Computed values

A palladium dopant on a hafnium site (PdHf) in hexagonal Hf2S (P6_3/mmc) (Pd doping level: 2.08%) was studied in DFT-r2SCAN, where its density of states within about 0.4 eV of the Fermi level equals 0.380 states/eV per atom.
Within HISS, a (100)-oriented tetragonal AuSn5Sb4 surface (I4/mmm) (slab thickness = 6.4 Å) (remark: doubtful) is found to have a density of states within about 0.2 eV of the Fermi level of 0.328 states/eV per atom.
Within DFT (LDA), a 2D sheet of tetragonal MnCoTe2 (P-4m2) (thickness 1 layer) (remark: doubtful: the cells may be in different spin or electronic states, so their differences needn't come from the stated change) is found to have a work function of 4.63 eV.
tetragonal In2PBi (I-42d) was studied in DFT-HSE06 (remark: doubtful: it includes the strain energy of another functional's geometry), where its energy of formation equals -0.15 eV/atom.
Within MACE-MPA-0 (machine-learned potential), a (010)-oriented monoclinic KMnF4 surface (P2_1/c) (slab thickness = 7.7 Å) is found to have a surface energy of 0.35 J/m2.
A cadmium dopant on an antimony site (CdSb) in orthorhombic Ni2SnSb (Pmmn) (1 of 8 replaced) was studied in DFT-HSE06, where its substitution energy equals 1.09 eV.
A neutral lithium interstitial defect (Li_i) in hexagonal TaW2MoSe8 (P-6m2) (36-atom host supercell) was studied in r2SCAN+rVV10, where its largest shift of a host atom equals 0.187 Å.
MgCd4Se2Te3 (R3m) was studied in DFT-PBEsol, where its volume equals 31.5 Å³/atom.
Within v2-sregTM, cubic Zr3Sn (Pm-3m) is found to have a density of states within about 0.2 eV of the Fermi level of 1.214 states/eV per atom and a mean Fermi velocity of 2.930 10⁵ m/s.
Within optB88-vdW, rhombohedral BaPtAl2 (R3m) (remark: doubtful: it includes the strain energy of another functional's geometry) is found to have an energy of formation of -0.78 eV/atom.
hexagonal Ti6CuGa2 (P-62m) was studied in DFT-HSE06, where its calculated band gap equals 0.00 eV.
Within r2SCAN-L, a (001)-oriented monoclinic Ta2RuSi2 surface (C2/m) (slab thickness = 7.9 Å) is found to have a density of states within about 0.2 eV of the Fermi level of 0.872 states/eV per atom.
a (101)-oriented tetragonal Co5BSi2 surface (I4/mcm) (slab thickness = 3.8 Å) was studied in DFT-r2SCAN, where its mean distance to the nearest neighbour equals 2.111 Å, its distance between the film's outermost nuclei equals 2.548 Å and its shortest distance between two atoms equals 1.823 Å.
Within DFT-r2SCAN, Co substituting for Cu (9-fold site) in SrNi4Cu8 (I4/mmm) (6.25% Co) (remark: doubtful) is found to have a net spin moment of the cell of 2.64 μB.
Within DFT-HSE06, Pb substituting for Ge in GeCu2O4 (C2/c) (1 in 4) (remark: doubtful: it includes the strain energy of another functional's geometry) is found to have a substitution energy of 3.41 eV.
An antimony dopant on a tellurium site (SbTe) (site 3 of 7) in monoclinic Cd7ZnSeTe7 (Cm) (1 of 21 replaced) was studied in DFT-PBEsol, where its substitution energy equals 1.53 eV.